Computed values

DD-RSH-CAM gives Ir on the Mg site (IrMg) in MgAl<sub>2</sub>O<sub>4</sub> spinel (Fd-3m) (remark: spin-orbit coupling matters here, and is left out; less sure for a partly filled d or f shell; the host's gap may be too wide) a (0/2-) thermodynamic transition level above the valence band edge of 7.27 eV, a (0/2-) thermodynamic transition level below the conduction band edge of 1.96 eV, a (2-/3-) thermodynamic transition level above the valence band edge of 8.02 eV and a (2-/3-) thermodynamic transition level below the conduction band edge of 1.21 eV. GGA-PBEsol gives W-for-Ni substitution at the Σ11 (113)[1-10] symmetric tilt grain boundary in cubic fluorite-type NiSi<sub>2</sub> (solute concentration at the boundary of 1 atom/0.72 nm²) (remark: not checked against measurements; the cut leaves faces that lie above the crystal's plain ones) a Rice-Wang change in work of separation per solute atom, solute left in its as-cleaved position (negative if embrittling) of 1.32 eV. HSE06 on r2SCAN geometries gives C interstitial at the a+c mixed threading dislocation core in AlN (P6<sub>3</sub>mc) (b = 1/3⟨11-23⟩, line direction [0001], slip plane (1-100), lowest-energy core found, one defect every 10.0 Å along the line) (remark: not checked against measurements) a lowest-formation-energy charge state in the dislocation core, E<sub>F</sub> at midgap of 0.00 e, a thermodynamically stable defect charge state in bulk, midgap Fermi level of 0.00 e, a core-site defect level (+2/0) above bulk E<sub>v</sub> of 2.79 eV, a core-site defect level (0/-1) above bulk E<sub>v</sub> of 3.10 eV, a core-site defect level (-1/-2) above bulk E<sub>v</sub> of 3.53 eV and a (+2/+1) transition level above the bulk valence band maximum for the defect in bulk material of 2.06 eV. r2SCAN meta-GGA gives As on the O site (AsO) in m-ZrO<sub>2</sub> (O sublattice position coordinated by 4 Zr atoms, mean separation 2.21 Å, total spin magnetization 1 μB (charge state +4), 0 μB (charge state +3)) (remark: it has rearranged away from the named sites; one charge is never the lowest (negative U); such barriers missed their lab check, and real ones can be far lower) a classical electron-capture energy barrier from the crossing of the configuration-coordinate curves, initial charge +4 of 1.81 eV and a Marcus barrier for conduction-band electron capture by the +4 charge state of 1.81 eV. r2SCAN+rVV10 with HSE06 band edges gives Ir on the Mo site (IrMo) in 2H-MoSe<sub>2</sub> (using elemental reference phases for the atomic chemical potentials) (remark: a lower state may be missing; not checked against measurements) a midgap formation energy of 3.40 eV and a q minimizing the formation energy E<sub>f</sub>(q) at E<sub>F</sub> = E<sub>g</sub>/2 above the VBM of 0.00 e. GGA-PBEsol predicts that a 5-atom Co cluster on α-cristobalite SiO2(101) with 4.9 NH2 per nm² (lowest form found, unreacted with the surface) (remark: the same calculation in r2SCAN+rVV10 missed its lab check; may include a change of the surface itself; the surface is metastable, as it has a lower form) has a −E<sub>form</sub> per atom of the adsorbed cluster, relative to isolated adatoms (positive = stable) of 0.98 eV, an E<sub>form</sub> per atom (vs. bulk metal) of 2.53 eV and an average energy per atom needed to remove all atoms of the cluster from the surface to vacuum as free atoms of 3.29 eV. r2SCAN+rVV10 gives the etch step (*Ge)2(*GeBr)GeBr + HF(g) → (*Ge)2GeBrF + *GeHBr (HF breaking the Ge-Ge dimer bond) on Ge(100)-(2×1):Br with one Br per dimer atom (lateral cell size: 1.28 nm²) (remark: its k-points omit Γ, so the gap may be too wide) a vacuum-referenced highest occupied eigenvalue of the slab prior to the step of -6.04 eV and an energy of the lowest unoccupied state of the initial slab, referenced to vacuum of -4.78 eV. r2SCAN meta-GGA gives a solute Ta atom at the [001] symmetric tilt CSL boundary Σ17(410) in fcc Cu (solute swapped for a Cu atom 2.7 Å from the plane of the boundary, one per 0.79 nm² of boundary area) (remark: this method missed its lab check) a solute binding energy relative to a substitutional site in bulk Cu, negative if bound of -0.28 eV.